cubic Y2O3, Co(Y), Y sublattice position coordinated by 6 O atoms, mean separation 2.28 Å, total spin magnetization 6 μB (charge state +2), 5 μB (charge state +1), metastable state of the +1 defect by r2SCAN meta-GGA (remark: the same atoms are lower as another defect; the spin is unsure; one charge would lose its carrier to a band) -> mass-weighted displacement ΔQ between the charge states (+2/+1) 2.17 amu^½ Å, largest displacement of an atom between the charge states (+2/+1) 0.12 Å
reaction of aqueous HF with Si(SiH3)3-H (a cluster model of silicon) that breaks the Si-H bond, without additional explicit water molecules, etchant 1 mol L⁻¹, direct path (no adduct) by LC-ωPBE-D3(BJ)/SMD//B3LYP-D4 (remark: this method missed its lab check; the change with temperature is unreliable) -> log10 of the Eyring rate per bond in s⁻¹ (80 °C, 1 mol/L of etchant) -14.5
4H-SiC, Mg(Si)-P(C) associate, 4H polytype, charge 0, spin 1/2, on the quasi-cubic site of C and the quasi-cubic site of Si, about Cs symmetry, nucleus: Si with 4 C at 1.87 to 1.91 Å, 1.88 Å from the atom with the most spin by r2SCAN on HSE06 geometries -> net spin on the atom (in its Voronoi cell) 0.005 electrons
NbAl3 (space group I4/mmm), vacancy-mediated Cu diffusion, substituting for Al, as a complex with a vacant Al site by r2SCAN meta-GGA (remark: not checked against measurements) -> solute-vacancy binding energy (positive if they attract) -0.16 eV
amorphous In-Ga-Zn oxide (In:Ga:Zn = 1:2:1), O atom (bonded to 2 Ga and 1 Zn; 3.97 Å from the defect) at an O vacancy holding one H (charge +1; as H on metal; the missing O was bonded to 2 Ga and 1 Zn; nearest metals Ga at 1.7 Å, Zn at 2.2 Å, Ga at 2.9 Å, Ga at 3.0 Å and Zn at 3.3 Å) by r2SCAN meta-GGA (remark: such values missed their lab check; a learned potential made the glass; includes a lasting rearrangement of the glass) -> quadrupole coupling C_Q of ¹⁷O -4.70 MHz, field-gradient asymmetry η 0.56
beta-Si3N4, C(Si), μ_tot(q = -1) = 1 μB, μ_tot(q = -2) = 0 μB by DD-r2SCAN (remark: one charge is never the lowest (negative U); such values missed their lab check) -> emission width at 0 K (hole capture at charge -2) 0.88 eV
c-Si, Ga(Si)-S(Si) associate, μ_tot(q = +1) = 0 μB, μ_tot(q = 0) = 1 μB by DD-r2SCAN (remark: such values missed their lab check) -> relaxation energy (charge +1, from the geometry of charge 0) 0.05 eV, Huang Rhys factor (charge +1, from the geometry of charge 0) 2.2, effective phonon energy (charge +1, along the +1/0 configuration coordinate) 21 meV, relaxation energy (charge 0, from the geometry of charge +1) 0.04 eV, Huang Rhys factor (charge 0, from the geometry of charge +1) 2.1, effective phonon energy (charge 0, along the +1/0 configuration coordinate) 20 meV
IrSi (space group Pnma), V_Ir–Cl complex, Cl with 4 Si and 1 Ir neighbors by r2SCAN meta-GGA (remark: rough, from a coarse k-mesh) -> relaxation volume 9.8 Å³
HfSiO4 (space group I4_1/amd), La(Hf)-Va(O) associate, charge 0, spin 1/2, about Cs symmetry, nucleus: O with 1 Si at 1.61 Å, 1 Hf at 2.16 Å and 1 La at 2.31 Å, 5.65 Å from the atom with the most spin by r2SCAN on HSE06 geometries (remark: this charge is never the stable one; in a test radical the isotropic part was over 25% off the all-electron value) -> isotropic ¹⁷O hyperfine coupling a -7.20 MHz, axial ¹⁷O hyperfine coupling b (A∥ = a + 2b) -0.91 MHz
V at the Σ19 (116)[1-10] symmetric tilt grain boundary in bcc Mo, one solute atom per 0.61 nm² by r2SCAN meta-GGA (remark: only its sign was checked against measurements) -> Rice-Wang change in the work of separation per solute atom (negative if embrittling) (solute at its most stable site on either fracture surface) 0.24 eV, change in the work of separation per area (solute at its most stable site on either fracture surface) 0.06 J/m²
insertion reaction Pt(CH3)2(CO)2 + SiHCl → Pt(SiHClCH3)(CH3)(CO)2 in the gas phase by PW6B95-D3(BJ)//ωB97X-D3(BJ) (remark: the same calculation in ωB97M-V missed its lab check on transition metals' reaction enthalpies) -> reaction enthalpy at 298 K -290.0 kJ/mol
otherwise clean InP(110), reaction AsH3(g) + CH3* → AsH2* + CH4(g) (exchange with a surface group; the molecule's H atom bonds to the surface group's C atom, and the rest of the molecule stays on the surface) at a surface In atom, a neighbouring P bears H, 1.47 nm² cell by RPBE//r2SCAN+rVV10 (remark: not checked against measurements) -> adsorption energy before reaction (negative if bound) -0.07 eV, reaction energy (from the separated reactants to the separated products) -1.01 eV, reaction energy (from the separated reactants to the adsorbed products, before desorption) -0.84 eV, desorption energy of the gaseous product -0.17 eV
beta-Ga2O3 (space group C2/m), Ge(Ga)-Zn(Ga) associate, S = 1/2 center of charge +1 and roughly C1 symmetry, on one Ga site coordinated by 4 O at 1.84 Å on average and another by 4 O at 1.84 Å on average by r2SCAN on HSE06 geometries -> net spin on all the Ga atoms -0.02 electrons, net spin on all the Ge atoms 0.00 electrons, net spin on all the O atoms 1.01 electrons, net spin on all the Zn atoms 0.01 electrons
breaking of the silicon–oxygen bond of Si(OSiH3)3-OH, a cluster mimicking SiO2, by the F⁻ anion with the NH4⁺ cation in water, associative mechanism, 3 additional explicit waters, preformed etchant complex at 1 mol/L by PBE0-D3(BJ)/SMD//B3LYP-D4 (remark: this method missed its lab check) -> Gibbs energy barrier at 25 °C (largest rise from the reactants or any minimum reached first) 65.3 kJ/mol, log10 of the Eyring rate per bond in s⁻¹ (25 °C, 1 mol/L of preassociated etchant) 1.3
polar Pca2_1 HfO2(111) slab between the (0001) faces of two ruthenium electrodes shorted together, 6 cation planes thick, hcp Ru strained to fit the film, abrupt single-domain model, polarization counted from cubic fluorite, with 1/2 O added for each outermost cation at its top interface, polarized away from the top interface by PBEsol on r2SCAN+rVV10 geometries (remark: not checked against measurements) -> shift of the top interface's electron barrier from the stoichiometric interface's 0.50 eV
cleavage of the Ge–O bond by HCl in water for the Ge(OH)-OGeOH cluster model of GeO, associative mechanism, 3 additional explicit waters, preformed etchant complex at 1 mol/L by PBE0-D3(BJ)/SMD//B3LYP-D4 (remark: this method missed its lab check) -> Gibbs energy barrier at 25 °C (largest rise from the reactants or any minimum reached first) 26.0 kJ/mol, log10 of the Eyring rate per bond in s⁻¹ (25 °C, 1 mol/L of preassociated etchant) 8.2
amorphous ZrF4, reaction Zr(C2H5)2* + F* + Zn(C2H5)2(g) → Zr(C2H5)3* + ZnF(C2H5)(g) at a top Zr atom (originally bonded to 6 F), 1.39 nm² cell by r2SCAN+rVV10 (remark: not checked against measurements; one site of one small amorphous model) -> reaction energy of the ligand's uptake 1.52 eV
monoclinic ZrO2 (space group P21/c), interstitial Zr, net spin 0 μB at charge +2 and 1 μB at charge +1 by HSE06 hybrid DFT (remark: a lower electronic state was found; such energies were too low in their lab check) -> vertical emission energy if radiative (electron capture at charge +2) 0.56 eV, vertical photoionization energy (electron release from charge +1) 2.00 eV
a-InZnO (In:Zn = 2:1), O atom (bonded to 3 In and 1 Zn; 3.99 Å from the defect) at an O vacancy holding one H (charge +1; as H on metal; the missing O was bonded to 3 In and 1 Zn; nearest metals In at 1.9 Å, In at 2.3 Å, In at 2.3 Å, Zn at 2.7 Å and In at 3.3 Å) by LAK on r2SCAN geometries (remark: such values missed their lab check; a learned potential made the glass) -> quadrupole coupling C_Q of ¹⁷O 2.62 MHz
amorphous SiO2 with 2.1 OSiMe3 and 2.1 OH per nm², surface Si atom (bonded to O and 2 C, and to O of the adsorbate; 1.3 Å below the adsorbate-free surface's top heavy atom) beside reacted O2 (turned into CH3O2 (with CH3 from the slab, on Si)), coverage 0.69 per nm² by r2SCAN on r2SCAN+rVV10 geometries (remark: one small patch, and a learned potential made the glass; the surface is metastable, as it has a lower form; other products may be lower) -> Bader charge of Si (ground state) 3.00 e, Bader charge of Si (with the core hole, counting its charge) 2.54 e
unsupported 5-cation-layer HfO2 (111) slab cleaved from the centrosymmetric orthorhombic Pbcn phase, orientation given for a 4.9 × 5.7 × 5.2 Å bulk cell, each surface carrying 2 adsorbed H2O per 48 Å² by one-shot HSE06 on r2SCAN+rVV10 orbitals and geometries (remark: not checked against measurements; it may have no barrier to the lower form; only metastable) -> energy relative to the bulk monoclinic (P21/c) phase and free H2O at 0 K 139.3 meV per cation
ClF3 adsorbed on bare Ti(0001), coverage 0.84 per nm², reacted: split into Cl (on Ti) and 3 × F (on Ti), 3 Cl-F bonds opened by vdW-DF2 -> shortest bond from adsorbate Cl to surface Ti 2.53 Å
aqueous conversion of [WO3(C2H3NO2)]²⁻ (distorted trigonal bipyramidal, singlet, ligand bound by 1 O on N and 1 carbonyl O) to [WO3(C2H4NO2)(OH)]²⁻ (octahedral, singlet, ligand bound by 1 O on N and 1 carbonyl O, protonated at amide N), balanced by liquid water; ligand, in any protonation state: acetohydroxamate by r2SCAN-D4/SMD//B3LYP-D4 with no outer waters (remark: not checked against measurements) -> standard Gibbs energy change at 25 °C 19.8 kJ/mol
F⁻ attack on the Si-Si bond of SiH3-SiH3 in aqueous solution (silicon cluster model), +1 explicit H2O, [etchant] = 1 M, associative route by PBE0-D3(BJ)/SMD//B3LYP-D4 (remark: this method missed its lab check; rough, as its top isn't a saddle; with so few waters the barrier may be far off) -> Gibbs energy barrier at 25 °C (largest rise from the reactants or any minimum reached first) 58.1 kJ/mol, log10 of the Eyring rate per bond in s⁻¹ (25 °C, 1 mol/L of etchant) 2.6
zinc blende CdTe (space group F-43m), P(Te)-Va(Te) associate, at the lowest point of the migration energy curve by r2SCAN meta-GGA (remark: not checked against measurements) -> relaxation volume (charge +1, Fermi level at the valence band top) 9.0 Å³, relaxation volume (charge +1, Fermi level at the conduction band bottom) 21.7 Å³
wurtzite AlN (space group P63mc), O on N's site next to Sc on Al's site, in its lowest form at each charge by r2SCAN meta-GGA (remark: not checked against measurements) -> lowest principal value of the elastic dipole (positive if it expands the crystal) (charge 0) 7.8 eV, middle principal value of the elastic dipole (positive if it expands the crystal) (charge 0) 10.3 eV, highest principal value of the elastic dipole (positive if it expands the crystal) (charge 0) 12.2 eV
surface-bound SiI2N(CH3)2 on (210)-oriented HfSi (silicon termination, axial lengths b < c < a) by RPBE//rev-vdW-DF2 (remark: the same calculation in rev-vdW-DF2 missed its lab check; some starts fell apart, so it may be short-lived) -> formation energy (against CH4(g), NH3(g), SiH4(g), HI(g) and H2(g)) -0.33 eV
the aqueous cleavage of the Si-Si bond of SiH2-Si on an edge of a ten-atom cage cut from silicon and capped with H, as on a (100) face (a cluster model of silicon) by acid hydrolysis with H3O⁺, 3 further explicit waters, etchant at 1 mol/L, direct path with no adduct by PBE0-D3(BJ)/SMD//B3LYP-D4 (remark: this method missed its lab check; probably too high, as the hydronium must stay beside the bond) -> Gibbs energy barrier at 25 °C (largest rise from the reactants or any minimum reached first) 170.8 kJ/mol, log10 of the Eyring rate per bond in s⁻¹ (25 °C, 1 mol/L of etchant) -17.1
the reaction chd* → cyclo[CH2CHCHCHCHCH]* + H* on Ru(0001) precovered with 4.9 C2H5 per nm², 1.02 nm² cell, chd: 1,3-cyclohexadiene by rev-vdW-DF2 (remark: this method missed its lab check on clean surfaces' barriers; the layer has a lower arrangement that the search missed; the layer rearranges into a higher form than its reference, and a lower one may exist; the search may have missed a lower arrangement of the layer; any barrier to entering the layer is left out) -> energy of the transition state relative to the gas-phase reactant -0.54 eV
bare a-InGaZnO4, etch step (*Br)(*OH)GaBr2 → the surface without it + GaBr3(g) (GaBr3 leaving; once the site has reacted with 3 HBr), 1.16 nm² slab cell, reaction at the Ga with starting bonds of 1.93 Å to O and 2.28, 2.28 and 2.39 Å to Br, of which the 1.93 Å one is cleaved by r2SCAN+rVV10 (remark: it's only for a move to another site; one patch of a glass that a learned potential made; the saddle may be that of another motion) -> change in the cell's outward dipole (at the transition state, from the surface before the step) 0.10 e Å
TaB2 (space group P6/mmm), vacancy-mediated Mn diffusion, substituting for Ta, as a complex with a vacant Ta site by optB86b-vdW on r2SCAN geometries (remark: not checked against measurements) -> solute-vacancy binding energy (positive if they attract) -0.02 eV
amorphous Ga-Zn oxide (Ga:Zn = 5:1), H atom (neighbours Ga at 1.62 Å (which has 4 O); nearest O at 2.49 and 2.56 Å) at an O vacancy holding two H (charge 0; as two H on metals; the missing O was bonded to 3 Ga; nearest metals Ga at 1.7 Å, Ga at 1.9 Å, Ga at 2.0 Å, Ga at 3.2 Å and Zn at 3.2 Å) by LAK on r2SCAN geometries (remark: such values missed their lab check, which had only other elements; a learned potential made the glass; includes a lasting rearrangement of the glass) -> quadrupole coupling C_Q of ²H 0.061 MHz, field-gradient asymmetry η 0.25